Computed values

According to DFT-r2SCAN, NbNi₃Pt₄ in I4/mmm has a bulk modulus B of 235 GPa. At the DFT-r2SCAN level, AlAu₂Sc₃ in P4/mmm shows a bulk modulus B of 101 GPa. At the DFT-r2SCAN level, Ca₂Ni₂Si in Fdd2 shows a bulk modulus B of 72 GPa. At the DFT-r2SCAN level, K₂Nb₅O₁₅Y in Cmmm shows a bulk modulus B of 177 GPa. At the DFT-r2SCAN level, GeNRhSr in P4/nmm shows a bulk modulus B of 107 GPa. According to DFT-r2SCAN, AgAu₃Ba₂Zn₄ in P-4m2 has a bulk modulus B of 63 GPa. At the DFT-r2SCAN level, As₃Ca in P-1 shows a bulk modulus B of 46 GPa. At the DFT-r2SCAN level, Au₂CaGa₂ in P4/nmm shows a bulk modulus B of 85 GPa. At the r²SCAN+rVV10 level, Rb₂Se₂ in P-62m shows a bulk modulus B of 17 GPa. According to DFT-r2SCAN, Al₃Hf₃NiPd₂ in P-62m has a bulk modulus B of 156 GPa. According to DFT-r2SCAN, CrCuAl in P4/nmm has a bulk modulus B of 109 GPa. At the DFT-r2SCAN level, MoSb₂Sc₆ in P-62m shows a bulk modulus B of 77 GPa. According to DFT-r2SCAN, NbO(PO4) in P4/n has a bulk modulus B of 60 GPa. At the r²SCAN+rVV10 level, BaSn₃Te₄ in Cmmm shows a bulk modulus B of 42 GPa. At the DFT-r2SCAN level, BHfRu₃ in Pm-3m shows a bulk modulus B of 260 GPa. According to DFT-r2SCAN, MnTaV in Imma has a bulk modulus B of 189 GPa.